First-principles data

DFT (r2SCAN) run on an O vacancy near the interface of SiO2 on 4H-SiC(11-20), 1.7 Å into the amorphous SiO2 from interface 2, at a site bonded to 2 Si (remark: one site in one model; a metastable level in HSE06; the defect moves or rebonds away from this site; the same calculation in HSE06 missed its lab check) finished: thermodynamic charge-state transition energy (+2/+1) measured from the valence band top of 4H-SiC = 0.70 eV, thermodynamic charge-state transition energy (+1/0) measured from the valence band top of 4H-SiC = 0.64 eV